Computed values

formula & symmetry & system & functional & remark & result \\
\hline
third TS in the Si-Ge bond-breaking reaction between NH2O⁻(aq) and the SiGe model cluster SiH(GeH3)(OH)-GeH3 & - & 3 further explicit waters, etchant at 1 mol/L, associative path; at this point: H transfer & ωB97M-V/SMD//B3LYP-D4 & - & intrinsic atomic orbital charge on the central Si 1.24 e; intrinsic atomic orbital charge on the leaving Ge -0.10 e \\
one H2S molecule on free-standing graphene with a ten-atom hole (two fused rings) whose 8 rim atoms each carry one H & - & - & RPBE-D3(0) on r2SCAN+rVV10 geometries & r2SCAN+rVV10 missed its lab check on the few such cases measured; a lower path may be missing; partly strain, at r2SCAN+rVV10's lattice constant & energy relative to the free gas (at the transition state for passing through) 0.00 eV; barrier to pass through the sheet from its physisorption well 0.31 eV \\
clean β-Ga2O3(010) surface & - & Cl atom (in Cl4Ta; bonded to Ta, and to Ga of the surface; Cl-Ta 2.71 Å, Cl-surface Ga 2.26 Å) of reacted TaCl5 (split into Cl4Ta (on Ga and O) and Cl (on Ga)), coverage 0.73 per nm² & HSE06 ΔSCF on r2SCAN+rVV10 geometries & not checked against measurements; the surface is metastable, as it has a lower form; other products may be lower & core-level Cl 2p3/2 binding-energy shift (relative to Cl bonded to Ta in gaseous TaCl5, a mean over 5 such atoms) -1.05 eV \\
cubic SrTiO3 (Pm-3m) with W at 12.5% of the Ti positions and a dopant density of 2.1 × 10²¹ /cm³ & - & periodic array of neutral dopants, at the undoped r2SCAN lattice, no spin-orbit coupling & DFT (r2SCAN) & not checked against measurements & shift of the valence band edge on doping (aligned at the host's cores) -0.237 eV; spectral weight kept by the valence band edge 99 %; share of the valence band edge on W 0.0 %; shift of the conduction band edge on doping (aligned at the host's cores) -0.184 eV; spectral weight kept by the conduction band edge 70 %; share of the conduction band edge on W 29 % \\
AlN (aluminium nitride) & - & Hg_{Al}, charge 0, spin 1/2, about C3v symmetry & DD-PBE0 on HSE06 geometries & - & net spin on all the Al atoms 0.00 electrons; net spin on all the Hg atoms 0.10 electrons; net spin on all the N atoms 0.90 electrons \\
gas-phase dissociative electron attachment e⁻ + GaMePh → GaPh⁻ + CH3 & - & - & CCSD(T)//ωB97X-D3(BJ) & not checked against measurements & thermochemical threshold energy at 0 K 1.16 eV \\
ordered Hf0.5Zr0.5O2 & Cmmm, No. 65 & Pt_{Zr}, with the pure elements as reservoirs & rev-vdW-DF2 with HSE06 band edges & not checked against measurements & formation energy with Fermi level in mid gap 9.28 eV; most stable charge with Fermi level in mid gap 0.00 e \\
amorphous Ga-Zn oxide (Ga:Zn = 2:1) & - & O atom (bonded to 3 Ga; 3.14 Å from the defect) at interstitial H (charge +1; as a hydroxyl; nearest metals Ga at 2.3 Å, Zn at 2.4 Å, Ga at 2.5 Å, Ga at 2.5 Å and Zn at 2.6 Å) & LAK on r2SCAN geometries & such values missed their lab check; a learned potential made the glass & quadrupole coupling C_Q of ¹⁷O 5.14 MHz \\
Ti(CH3)Cl3 + CH3CH(CH3)OH → Ti(CH3CH(CH3)O)(CH3)Cl2 + HCl (protonolysis, gas phase) & - & - & r2SCAN-D4//ωB97X-D3(BJ) & the same calculation in ωB97M-V missed its lab check on activation energies & activation enthalpy at 298 K (from separated reactants, singlet path) -1.9 kJ/mol \\
initially unpassivated, dimerized silicon (100) in the buckled p(2×2) structure, after adsorbing 6.8 iodine atoms per nm² & - & reaction I(g) → I(surface), 1.18 nm² cell & HSE06//r2SCAN+rVV10 & r2SCAN+rVV10 missed its lab check on metals & mean reaction energy (from zero up to this coverage) -2.70 eV \\
amorphous In-Ga oxide (In:Ga = 2:1) & - & In atom (bonded to 6 O; 3.41 Å from the defect) at interstitial H (charge -1; as H on metal; nearest metals In at 1.8 Å, In at 2.0 Å, In at 3.0 Å, In at 3.4 Å and Ga at 3.5 Å) & LAK on r2SCAN geometries & such values missed their lab check, which had only other elements; a learned potential made the glass; usually not the lowest form at this charge; includes a lasting rearrangement of the glass & quadrupole coupling C_Q of ¹¹⁵In -163 MHz \\
F at an interstitial site in amorphous In-Ga-Zn oxide (In:Ga:Zn = 3:2:1 at. ratio) & - & mean over sites & r2SCAN + transition-state theory & a learned potential made the glass; not checked against measurements; a lower hop is often missed; one hop doesn't show how mobile it is & log10 of the lowest-barrier hop's rate per second (charge -1, F moves to another place, at 100 °C) 0.3; log10 of the lowest-barrier hop's rate per second (charge -1, F moves to another place, at 250 °C) 3.9; log10 of the lowest-barrier hop's rate per second (charge -1, F moves to another place, at 400 °C) 5.9 \\
YAl3N4 & Cm, No. 8 & O_{i}, an ordered alloy & DD-RSH-CAM & a lower state may be missing; not converged with the cell's size; this method missed its lab check & transition level above valence band (+2/0) 1.28 eV; transition level below conduction band (+2/0) 2.97 eV \\
H interstitial near the Si(111) interface with Si3N4 & - & 3.1 Å into the amorphous Si3N4 from interface 2, bonded to 2 Si at charge +1, bonded to 1 Si at charge -1, Fermi level at the VBM of Si, against H2 molecules & DFT (r2SCAN) & one site in one model; the H stays a proton, with its electrons on the stack's own atoms; not converged with the cell's size; not checked against measurements & formation energy (charge 0) -0.70 eV \\
V2N & P-31m & interstitial Mn & DFT (r2SCAN) & not checked against measurements & solution energy (against bulk Mn) 4.17 eV \\
the aqueous cleavage of the Si-O bond of SiF-O at a corner of the cube Si8O12, whose other corners bear H (a cluster model of SiO2) by HF with H3O⁺ & - & 3 further explicit waters, etchant at 1 mol/L, its parts already together, associative path & PBE0-D3(BJ)/SMD//B3LYP-D4 & this method missed its lab check; the change with temperature is unreliable & log10 of the Eyring rate per bond in s⁻¹ (80 °C, 1 mol/L of preassociated etchant) -0.9 \\
InP(001)-2×2:H & - & reaction In(CH3)3(g) + H* → In(CH3)2* + CH4(g) (exchange with a surface group; the molecule's C atom bonds to the surface group's H atom, and the rest of the molecule stays on the surface) at a surface P atom, one H on each dimer, 1.39 nm² cell & transition-state theory on RPBE//r2SCAN+rVV10 & not checked against measurements & log10 of the rate of crossing the barrier in s⁻¹ (from the gas at 1 Torr, per free site, 400 °C) -4.7; log10 of the rate of crossing the barrier in s⁻¹ (from the gas at 1 Torr, per free site, 550 °C) -3.8; log10 of the rate of crossing the barrier in s⁻¹ (from the gas at 1 Torr, per free site, 700 °C) -3.1 \\
(110) surface of tantalum carrying 3.3 F per nm² on the terrace & - & etch step *TaO + *F → TaOF(g) (the Ta is an adatom, and takes F from the terrace), 1.23 nm² cell & rev-vdW-DF2//r2SCAN+rVV10 & not checked against measurements & reaction energy (to the separated products) 4.94 eV; reaction energy (to the adsorbed products, before desorption) -0.33 eV; desorption energy of the gaseous product 5.27 eV; reaction energy (to the adsorbed product in its lowest form found) -0.65 eV; desorption energy of the gaseous product (from its lowest adsorbed form found) 5.59 eV \\
SiO2(101) (α-cristobalite, single SiOH: 4.9 nm⁻²) & - & O atom (in C4H10AlO3; bonded to 2 O) of the adsorbed product of the step O-AlEt2* + O3 → O-AlEt(CH2CH2-OOOH)* (earlier: AlEt3 monomer binds at O-H and loses Et as C2H6), coverage 0.61 per nm² & r2SCAN ΔSCF on r2SCAN+rVV10 geometries & its lab check passed, but had no case like this; the product may have lower forms & initial-state part of the O 1s shift (relative to the substrate's own line) 2.58 eV \\
single Ti adatom on bare TiN(111), ending in Ti & - & - & RPBE & the same calculation in r2SCAN+rVV10 missed its lab check on metal adatoms; the program warned about an electronic state; the slab's magnetism may be an artefact & adsorption energy from the free atom (negative if bound) -4.193 eV \\
transition state of the gas-phase ligand exchange Co(EtCp)2 + AlH3 → CoH(EtCp) + AlH2(EtCp) & - & quartet path, step 1 of 2 & ωB97X-D3(BJ) & - & Al-C distance (bond that the reaction forms) 2.37 Å; Al-C Mayer bond order (bond that the reaction forms) 0.37 \\
aqueous conversion of [Pb(SO4)(OH)(H2O)]⁻ (distorted trigonal pyramidal, singlet, ligand bound by 1 sulfuryl O) to [Pb(SO4)(OH)]⁻ (trigonal pyramidal, singlet, ligand bound by 2 sulfuryl O) & - & balanced by liquid water; ligand, in any protonation state: sulfate & LC-ωPBE-D3(BJ)/SMD//B3LYP-D4 with no outer waters & not checked against measurements & standard Gibbs energy change at 25 °C -6.7 kJ/mol \\
one added water molecule (whole or as two hydroxyls) in amorphous In-Zn oxide (In:Zn = 2:1) & - & at a site beside a void where it rests at charge 0 as two hydroxyls, with O bonded to In at 2.26 Å, In at 2.27 Å, In at 2.31 Å, and O bonded to Zn at 1.99 Å, In at 2.18 Å, Zn at 2.25 Å & DFT (r2SCAN) & a learned potential made the glass; not checked against measurements, and a related check on crystals missed; one site in one model & energy as two hydroxyls less that as the whole molecule -0.95 eV \\
o-hafnium(IV) oxide & Pca2_1, No. 29 & nearest-neighbor F_{O}–H_{i} pair, charge -1, spin 1/2, on the O site with 3 Hf at a mean 2.10 Å, about C1 symmetry, nucleus: Hf with 6 O at 2.10 to 2.41 Å, 1 F at 2.13 Å and 1 H at 2.19 Å, 3.52 Å from the atom with the most spin & r2SCAN on HSE06 geometries & hardly checked against measurements for such a metal; this charge is never the stable one; the electron may be partly the host's own; the orbital term is left out, and may be large; the isotropic part lacks core polarization & isotropic ¹⁷⁷Hf hyperfine coupling a 62.1 MHz; axial ¹⁷⁷Hf hyperfine coupling b (A∥ = a + 2b) 5.96 MHz \\